formula; method; initial-state Mo-O bond length for the ligand that is lost [Å]; total bond order to the leaving ligand (Wiberg-Mayer analysis); relaxed force constant of the cleaved bond, before cleavage [N/m]; atoms-in-molecules (AIM) charge on the leaving ligand in the reactant [e]; electronic dissociation energy with fragments kept at their geometries in the reactant [kJ/mol]
gas-phase reaction Mo(NtBu)2(OtBu)2 → Mo(NtBu)2(OtBu) + OtBu; PBE0-D3(BJ); 1.883; 0.81; 354; -0.55; 415
gas-phase reaction MoCl4(OH) → MoCl4 + OH; PBE0-D3(BJ); 1.846; 1.06; 344; -0.42; 363